compound  space group  case  theory  electron affinity [eV]  measured
wurtzite MgO  P63mc  (11-20) surface, 5.0 Å film  vdW-DF-C09  2.32  MgO (Fm-3m): electron affinity = 1 eV
Ge3Si  R3m  (11-20) surface, 6.0 Å film, hydrogen-capped  HSE06@PBE  2.86  -
(110) SnTiS₄ surface  Imma  5.1 Å film  DFT-HSE06  4.87  -
(001) rock-salt MgS surface  -  15.7 Å film  HSE06@PBE  2.33  -
CdCl₂  -  point defect Sb_Cd in a sheet, 25% Sb  DFT (LDA)  5.00  -
β-GaS  P6₃/mmc  isolated sheet, 3 layers  r²SCAN+D3(BJ)  3.93  -
(110) chalcopyrite SnMgAs₂ surface  -  6.5 Å film  DFT-PBE  4.59  -
low quartz (SiO₂)  -  (0001)-oriented surface, 7.3 Å film  DFT-r2SCAN  4.52  SiO2 (phase not stated): electron affinity = 0.9 eV